Q: What does PBEsol on r2SCAN geometries give for vacancy-mediated cadmium diffusion in hexagonal Ti₂AlN [P6₃/mmc] (substitutional on the Al site, paired with V_Al) (remark: the same calculation in r2SCAN missed its lab check; diffusion in real samples may be far faster)?
A: The activation energy of diffusion with equilibrium vacancies (against bulk Al) is 3.88 eV.

Q: What does r2SCAN with HSE06 band edges give for W on Ba's site in rhombohedral BaTiO3 [R3m] (remark: a further charge may be stable)?
A: The highest stable charge is 4 e and the lowest stable charge is 1 e.

Q: What does hybrid DFT (HSE06) give for silicon-site silver in alpha-quartz SiO₂ (spin magnetic moments of 1 and 0 μB in charge states -2 and -3, respectively, metastable in charge state -2) (remark: an unsure charge correction; such energies were too low in their lab check)?
A: The vertical emission energy if radiative (electron capture at charge -2) is 0.48 eV, the vertical photoionization energy (electron release from charge -3) is 3.42 eV, the vertical emission energy if radiative (hole capture at charge -3) is 4.40 eV and the vertical photoionization energy (hole release from charge -2) is 7.34 eV.

Q: What does HISS + one-dimensional multiphonon theory with HSE06 coupling give for titanium-site silver in tetragonal SrTiO₃ [I4/mcm] (net magnetization 1 μB (q = 0), 2 μB (q = -1)) (remark: one charge is never the lowest (negative U); the carrier changes its orbital on the way; depends on the cell's size; may include a distortion of the host itself; depends on where the coupling is taken; such values missed their lab check badly, and real capture can be far faster)?
A: The direct multiphonon capture cross-section at 300 K (electron capture at charge 0) is 5.7e-21 cm².

Q: What does HSE06 at r2SCAN's lattice give for Fe on Ga's site next to Li on Ga's site in wurtzite GaN [P63mc] (charge -2, Cs symmetry, local vibrational mode: the 2nd highest of 9, mostly of atoms other than the defect's Li) (remark: may lie within the host's longitudinal optical band)?
A: The harmonic wavenumber is 755 cm-1.

Q: What does r2SCAN ΔSCF on r2SCAN+rVV10 geometries give for a C atom (bonded to H, 2 C and Hf; one of 10 alike) of intact adsorbed HfCp2Me2 on hydroxylated (-111) surface of monoclinic HfO₂ with 2.3 terminal and 2.3 bridging OH groups per nm² (adsorbed at an areal density of 0.76/nm²) (remark: not checked against measurements)?
A: The core-level C 1s binding-energy shift (relative to C bonded to H, 2 C and Hf in gaseous HfCp2Me2) is -0.10 eV, the initial-state part of the C 1s shift (relative to C bonded to H, 2 C and Hf in gaseous HfCp2Me2) is 0.72 eV and the final-state (screening) part of the C 1s shift (relative to C bonded to H, 2 C and Hf in gaseous HfCp2Me2) is -0.82 eV.

Q: What does HSE06+rVV10 on r2SCAN+rVV10 geometries give for single Nb atom on unsupported 1H-phase MoSe₂ monolayer with one substitutional O at an upper-face Se site (adatom arriving from the upper side, at its relaxed position, 81-atom periodic layer)?
A: The highest filled level relative to the vacuum (on the atom's side) is -4.60 eV and the lowest empty level relative to the vacuum (on the atom's side) is -3.80 eV.

Q: What does harmonic transition-state theory on r2SCAN+rVV10//rev-vdW-DF2 give for the elementary step SiH₂I₂* → SiHI₂* + H* on δ-phase Ni₂Si(100) in the b < a < c axis setting (Ni termination) with I pre-adsorbed at 5.7 per nm² (supercell area of 1.05 nm²) (remark: the same calculation in rev-vdW-DF2 missed its lab check on clean surfaces' barriers)?
A: The log10 of the backward rate constant in s⁻¹ (300 °C, per site at unit coverages) is 7.3 and the log10 of the reaction probability per collision from the gas (300 °C, if the layer doesn't block it) is 0.0.